With r2SCAN meta-GGA, we obtain for Ca₄Mg₁₃Al₁₂ in #217 a width of the hyperbolic energy window of 0.00 eV, a chroma in the L*a*b* color space of 2, a L* colour parameter of 90, an a* value of -1, a CIELAB b* of -2 and a minimum plasma energy over polarizations of 3.48 eV.
Calculations on AuBSe₂ in #33 with HSE06 hybrid DFT yield an ε_∞ of 8.50, a wavenumber of the lowest optical phonon at the Γ point of 33 1/cm and a top of the phonon spectrum at Γ with the LO–TO correction applied of 641 1/cm.